We ran r2SCAN+D3(BJ) on CsNaAg2Te2 (P-3m1) and found that its electron band mass is 0.13 m0. We ran vdW-DF on tetragonal Mg₃SnSe₄ (P4/mmm, #123) and found that its calculated electronic band gap is 0.00 eV. We ran HSE06 on CrB-type YGe ([010], [100] shear strain component = +2.4%) and found that its near-Fermi-level density of states (DOS, window half-width ≈ 0.2 eV) is 0.395 states/eV per atom, its average Fermi velocity is 5.713 10⁵ m/s, its elastic strain energy is 2.121 meV/atom and its shear component of the stress tensor is 1.257 GPa. When tetragonal Ta₂ZnAl (I4/mmm, #139) is calculated with SevenNet-l3i5 (machine-learned potential), the VRH shear modulus G is 35.47 GPa, the polycrystalline Young's modulus (Hill) is 99.45 GPa, the elastic stiffness coefficient c11 is 192.2 GPa, the elastic stiffness coefficient c12 is 167.8 GPa, the elastic stiffness coefficient c13 is 145.8 GPa and the elastic stiffness coefficient c33 is 217.9 GPa. When orthorhombic Ga₃AlP₂Sb₂ (Cmm2, #35) is calculated with SevenNet-0 (machine-learned potential), the Θ_D (elastic) is 244.5 K. We ran PBEsol on ZrPdAuAl (Imm2) (remark: doubtful: the cell and its end members may not have kept one structure) and found that its ΔH_mix relative to ZrAu₂Al (Fm3̄m) and ZrPd₂Al (Fm3̄m) is -3.723 meV/atom. When rhombohedral TiTa₄ (R3̄m, #166) ((0001) in-plane biaxial strain of -1.2%) is calculated with r2SCAN, the unit cell dimension a is 4.605 angstrom, the c-axis length is 14.38 angstrom, the mass density is 14.55 g/cm^3, the average nearest-neighbor distance is 2.822 angstrom, the shortest Ta–neighbor distance in the first coordination shell is 2.820 angstrom and the maximum first-shell bond length around tantalum is 2.917 angstrom. We ran r2SCAN on W3Si2Ge4 (C2) and found that its ΔH_f is 0.10 eV atom⁻¹.